Calculated properties

When the system of one O2 molecule and an unsupported graphene layer with a benzene-like C6 unit cut out and each of the 6 rim atoms functionalized with one H is calculated with RPBE-D3(0) on r2SCAN+rVV10 geometries (remark: r2SCAN+rVV10 missed its lab check on the few such cases measured; the gas may also react with the sheet), the adsorption energy (in its physisorption well, negative if bound) is -0.134 eV. We ran rev-vdW-DF2 on F(ads) on the Cu (110) facet (F at 1.8 at./nm², strongest binding site) (remark: this method missed its lab check on pure metals; has an imaginary mode, so a lower structure may lie near) and found that its adsorption energy (F taken from gaseous HF minus ½ H2, negative if exothermic) is -0.54 eV. When isolated H2 molecule on an unsupported h-BN monolayer containing a 13-atom pore (three rings around one B) with one H on each of the 9 rim atoms is calculated with HSE06-D3(BJ) on r2SCAN+rVV10 geometries (remark: r2SCAN+rVV10 missed its lab check on the few such cases measured), the adsorption energy (in its physisorption well, negative if bound) is -0.096 eV. We ran RPBE on rescaled rev-vdW-DF2 geometries on atomic N on the W(100) surface (1.2 N atoms/nm², most stable site) (remark: the same calculation in rev-vdW-DF2 missed its lab check on pure metals) and found that its adsorption energy (N taken from gaseous NH3 minus 3/2 H2, negative if exothermic) is -0.82 eV.